First-principles data

formula, space group, case, functional, remark, result
Na4Zn4BiP3, "Amm2, no. 38", -, r2SCAN+rVV10, -, magnetic moment 0.00 μ_B/atom
LiMgZn3P3, "Cm, no. 8", -, r2SCAN+rVV10, -, mean atomic volume 17.4 Å³ per atom
NaBiTeS, "R3m, no. 160", -, r2SCAN meta-GGA, -, theoretical density 5.77 g/cm3; decomposition energy (negative if stable) 21 meV per atom; crystal binding energy relative to isolated atoms 2.88 eV/atom
thorium nitride fluoride (ThNF), "P-3m1, no. 164", -, r2SCAN+D4, -, mean atomic volume 16.1 Å³ per atom
CsThS2, "R-3m, no. 166", -, DFT (PBEsol), -, theoretical density 6.11 g/cm3; DOS(E_F) 0.71 per eV per atom
YSn4O(PO4)3, "P63, no. 173", gap: G0W0, the Bethe-Salpeter equation (on r2SCAN's bands), -, S_1 exciton binding energy (BSE) 0.602 eV; energy offset ΔE of the lowest optically bright exciton from the lowest singlet state 0.000 meV; energy of the first non-dark singlet exciton relative to the lowest singlet 0.000 meV; first bright exciton's total oscillator strength 0.84 per nm³; first bright exciton's oscillator strength in its most strongly absorbed polarisation 1.3 per nm³; exciton singlet–triplet splitting 533.5 meV
defect chalcopyrite ZnGa2S4, I-4, -, "at 0 K, r2SCAN+rVV10", -, maximum r_ij^S 2.77 pm/V; n³r^S in the optimum orientation 36.4 pm/V; maximum clamped EO figure of merit n³r/ε_r (ε_r in the field direction) 4.27 pm/V
RhTe6Cl3, "R-3c, no. 167", -, evGW0, -, computed bandgap 1.93 eV
BaPbS2, P4/mmm, -, r2SCAN+rVV10, -, largest principal effective mass of holes 0.27 m_e; VB1–VB2 splitting at the VBM 1.07 eV; smallest vertical gap to the next band up among states near the conduction band edge 0.40 eV; closest approach in energy of the top valence band to the next lower band around the VBM 0.97 eV; energy separation between the CBM and the opposite-spin conduction band edge 0.00 eV; magnitude of the exchange splitting of the valence band edge 0.00 eV
NaPdAg, "Imma, no. 74", -, r2SCAN meta-GGA, -, decomposition energy (negative if stable) -11 meV per atom
Ta3SeS5, P31m, -, r2SCAN+rVV10, -, theoretical density 7.24 g/cm3; decomposition energy (negative if stable) 25 meV per atom; crystal binding energy relative to isolated atoms 5.93 eV/atom; DOS(E_F) 0.50 per eV per atom
NbReSi, "Pnma, no. 62", -, r2SCAN meta-GGA, -, magnetic moment 0.00 μ_B/atom
TiVP, "Pnma, no. 62", -, r2SCAN meta-GGA, -, ΔH_f -1.18 eV/atom
KPd2Se3, "P-3m1, no. 164", -, r2SCAN meta-GGA, -, ΔH_f -0.69 eV/atom
SmCN2, "R-3m, no. 166", -, r2SCAN meta-GGA, 4f moments left out, magnetic moment 0.00 μ_B/atom
KYNi3As3O, "P4/nmm, no. 129", -, r2SCAN meta-GGA, -, r.m.s. velocity on the Fermi surface 5.25 10⁵ m/s; ratio of the second-smallest to the smallest plasma frequency 9.8
TiTa2C2, R-3m, -, r2SCAN meta-GGA, -, ΔH_f -0.85 eV/atom
RaBaCu4As4, P4/nmm, -, r2SCAN meta-GGA, -, theoretical density 7.13 g/cm3; decomposition energy (negative if stable) 4 meV per atom; crystal binding energy relative to isolated atoms 3.64 eV/atom; DOS(E_F) 0.50 per eV per atom
AcAl2Si2, "P-3m1, no. 164", -, DFT (PBEsol), -, intrinsic resistivity at 300 K 18.2 μΩ-cm
OsPdAs4, "Pc, no. 7", -, r2SCAN+rVV10, -, ΔH_f -0.30 eV/atom
BiHF6, P-1, -, r2SCAN+rVV10, -, theoretical density 5.31 g/cm3; decomposition energy (negative if stable) 18 meV per atom; crystal binding energy relative to isolated atoms 3.16 eV/atom
LaB3N4, "P-6m2, no. 187", -, r2SCAN meta-GGA, -, static relative permittivity 10.7
La3ScSb3Te2, P63/mcm, -, r2SCAN+rVV10, -, theoretical density 6.85 g/cm3; decomposition energy (negative if stable) 86 meV per atom; crystal binding energy relative to isolated atoms 4.82 eV/atom; DOS(E_F) 0.21 per eV per atom
perovskite-type LuRh3B, -, -, "r2SCAN+rVV10, for the best-conducting or the mean polarisation", -, lowest plasmon energy for the most conductive or the average polarisation 7.76 eV